Q: What does r2SCAN give for ordered Ta0.5Nb0.5N in P-6m2, #187?
A: The theoretical density is 11.58 g/cm³, the formation energy with respect to competing phases is 11 meV atom⁻¹, the cohesive energy Ec is 7.33 eV per atom and the N(EF) is 0.04 per eV per atom.

Q: What does r2SCAN+rVV10 give for Fe3Mg4O7 in R-3m, #166?
A: The theoretical density is 4.76 g/cm³, the formation energy with respect to competing phases is 91 meV atom⁻¹, the cohesive energy Ec is 5.27 eV per atom and the N(EF) is 0.24 per eV per atom.

Q: What does r2SCAN give for Co2ZnSe4 in P-3m1, #164?
A: The theoretical density is 5.87 g/cm³, the formation energy with respect to competing phases is 152 meV atom⁻¹, the cohesive energy Ec is 3.34 eV per atom and the N(EF) is 0.37 per eV per atom.

In experiments on MgFe2O4 (spinel, Fd-3m), the density is 4.52 g/cm³ (given as specific gravity).
Task: estimate the r2SCAN+U result for magnesium ferrite in P21/c, #14.
Answer: theoretical density 4.81 g/cm³ and formation energy with respect to competing phases 88 meV atom⁻¹